First-principles data

r2SCAN predicts that one bromine atom introduced into the amorphous WSi₂ structure (in one cell, at the highest saddle of the easiest endless path, with nearby atoms Si 2.40, W 2.48, Si 2.50, Si 2.57, Si 2.72 Å away) (remark: a learned potential made the glass) has a Bader atomic charge q(Br) of -0.69 e, an approximate partial volume of Br of 33.9 Å³ and a displacement of the most displaced host atom (Si) of 1.50 Å.